Q: What does r²SCAN give for MnFePt3Ni3 (C2/m)?
A: The B0 is 213 GPa.

Task: estimate the r²SCAN result for tetragonal ordered Ba₀.₇₅Ca₀.₂₅S (P4/mmm) (lattice fixed to that of Ba₃CaSe₄).
Answer: B0 28 GPa

Q: What does GGA-PBEsol give for Co4Al3Si (P4/mmm)?
A: The B0 is 201 GPa.

Q: What does PET-OMAD-S (machine-learned potential) give for monoclinic In₃B₂N₅ (C2/m)?
A: The B0 is 136 GPa.

Task: estimate the r²SCAN result for Mg2GeO4 (Fd-3m).
Answer: B0 182 GPa
In the lab, it shows a bulk modulus of 179 GPa (spinel, single crystal, 298 K, adiabatic).

Q: What does HSE give for CoSnAl2 (Cmcm)?
A: The B0 is 119 GPa.

Task: estimate the MACE-MPA-0 (machine-learned potential) result for Gd6TaO12 (R-3).
Answer: B0 146 GPa

Task: estimate the Stillinger-Weber (force field) result for rhombohedral ordered Hg₀.₅Zn₀.₅S₀.₇₅Se₀.₂₅ (R3m).
Answer: B0 76 GPa

Q: What does HSE give for tetragonal vanadium ruthenium germanide V₅RuGe₂ (P4̄m2)?
A: The B0 is 229 GPa.

Q: What does r²SCAN give for orthorhombic Ta₃SiC (Cmcm)?
A: The B0 is 255 GPa.

Task: estimate the GGA-PBEsol result for cubic ScNbMnFe intermetallic (F4̄3m).
Answer: B0 180 GPa

Q: What does r²SCAN give for tetragonal magnesium copper hafnium telluride MgCu₂HfTe₄ (I4̄2m)?
A: The B0 is 49 GPa.

Q: What does PET-OMat-S (machine-learned potential) give for cubic nickel disilicide (Fm3̄m)?
A: The B0 is 141 GPa.

Q: What does PET-OMat-S+D3(BJ) (machine-learned potential) give for MgZn7S8 (I-42m)?
A: The B0 is 74 GPa.

Task: estimate the MACE-MPA-0 (machine-learned potential) result for monoclinic zirconium iridium germanide ZrIr₃Ge₄ (Pm).
Answer: B0 149 GPa

Q: What does MACE-MPA-0 (machine-learned potential) give for RuW3Ni2Ag2Al8 (Fmmm) (on the lattice of RuW3Ni2Cu2Al8)?
A: The B0 is 221 GPa.